Formula  Space group  System  Method  Remark  N(E) within ~0.2 eV of E$_F$ [states/eV per atom]
Hf$_2$CSb  No. 194  -  PBEsol  -  0.454
InTi$_4$MgN$_2$ (11$\bar{2}$0)  No. 187  film thickness 4.6 Å  PBEsol  -  0.745
PtPdRb$_2$O$_4$  No. 38  -  HSE06  -  0.512
Ba5Zn4Ga  P4/mmm  (110) surface, 5.6 Å film  HSE12s  doubtful  0.822